[r²SCAN+rVV10] ordered Mg0.75Cd0.25Te (P-43m, #215), W interstitial, alloy with an ordered atomic arrangement: distance from the W atom to its nearest neighbour, Te (charge +3) = 2.98 Å, distance from the W atom to its nearest neighbour, Cd (charge 0) = 2.69 Å